Computed values

Q: What does r²SCAN+rVV10 give for free-standing defect-free H-phase MoS2 monolayer with one Pt adatom, at 2% biaxial tensile strain (remark: not checked against measurements)?
A: The penetration barrier through the sheet from the landing site is 3.15 eV.

Task: estimate the HISS result for V_Ge–F_i in Ge-I (net magnetization 1 μB (q = 0), 2 μB (q = -1)) (remark: the spin is unsure; from an extrapolated curve; such barriers missed their lab check, and real ones can be far lower).
Answer: height of the crossing point above the initial-state minimum in the configuration coordinate diagram, hole capture at q = -1 0.32 eV

Q: What does HSE06 on r²SCAN geometries give for a Zn atom (bonded to 5 O; 3.71 Å from the defect) at interstitial H (charge -1; as a hydroxyl; nearest metals Ga at 2.4 Å, Ga at 2.5 Å, Zn at 2.5 Å, Ga at 2.7 Å and Ga at 2.9 Å) in amorphous Ga-Zn oxide (Ga:Zn = 1:1) (remark: such values missed their lab check; a learned potential made the glass; metals trap two of the electrons, and in HSE06 such forms are almost never as stable as charge +1; includes a lasting rearrangement of the glass)?
A: The ⁶⁷Zn quadrupole coupling C_Q (eQV_zz/h) is 13.3 MHz.

Task: estimate the r²SCAN+rVV10 result for a rearranged form of amorphous Al2O3 with F, after adsorbing 5.4 HF per nm² (1.11 nm² cell) (remark: a rebuilt layer, which a real surface needn't reach; from a provisional projection; one patch of a glass that a learned potential made).
Answer: avg. ICOHP of intact Al–F/Al–O back bonds, before modification, surface Al binding 1 added F -5.72 eV and bond-averaged ICOHP after surface treatment for the surviving backbonds to F and O of a surface Al atom with 1 newly attached F -5.35 eV